Al(Me-amd)I2* on Al-terminated NiAl(100), Me-amd: N,N'-dimethylacetamidinate by detailed balance with unit sticking on RPBE//rev-vdW-DF2 (remark: the same calculation in rev-vdW-DF2 missed its lab check on binding energies; a bond is so stretched that an adsorbate may be little more than its pieces) -> log10(k_des/s⁻¹) at 200 °C 6.4, log10(k_des/s⁻¹) at 300 °C 9.0, log10(k_des/s⁻¹) at 400 °C 10.8
Al(CH3)Cl2 adsorbate on D0₂₃-type ZrAl3(110), Al termination by detailed balance with unit sticking on rev-vdW-DF2 (remark: this method missed its lab check on binding energies) -> log10(k_des/s⁻¹) at 200 °C -2.8, log10(k_des/s⁻¹) at 300 °C 0.6, log10(k_des/s⁻¹) at 400 °C 3.0
PtF6 on the (111) surface of platinum by detailed balance with unit sticking on r2SCAN+rVV10//rev-vdW-DF2 (remark: the same calculation in rev-vdW-DF2 missed its lab check on binding energies) -> log10(k_des/s⁻¹) at 200 °C -25.1, log10(k_des/s⁻¹) at 300 °C -17.8, log10(k_des/s⁻¹) at 400 °C -12.7
Al(CH3)2Cl adsorbed on Al-terminated Ni2Al3(10-11) by detailed balance with unit sticking on rev-vdW-DF2 (remark: this method missed its lab check on binding energies) -> log10(k_des/s⁻¹) at 200 °C 0.3, log10(k_des/s⁻¹) at 300 °C 3.4, log10(k_des/s⁻¹) at 400 °C 5.5